Computed values

Q: What does hybrid DFT (HSE06) give for the (110) surface of Hf5Zn3 (P4/mmm) (6.8 Å film) (remark: doubtful: it includes the strain energy of another functional's geometry)?
A: The surface energy is 2.02 J m-2.

Task: estimate the WC result for the (110) surface of CdF2 (P42/mnm) (7.2 Å film) (remark: doubtful: it includes the strain energy of another functional's geometry).
Answer: surface energy 0.38 J m-2

Task: estimate the optB88-vdW result for the (11-20) face of hafnium nitride Hf₃N₄ (R-3m) (8.5 Å film) (remark: doubtful: it includes the strain energy of another functional's geometry).
Answer: surface energy 2.47 J m-2

Q: What does HISS+SOC give for the (010) face of cadmium telluride CdTe (Pbca) (9.2 Å film) (remark: doubtful: it includes the strain energy of another functional's geometry)?
A: The surface energy is 0.17 J m-2.